[HSE06@PBE] Tl2ClI (Amm2), 2D sheet, 1-layer-thick film: calculated E_gap = 2.72 eV
[PBE] Sr3In (Fm-3m): calculated E_gap = 0.00 eV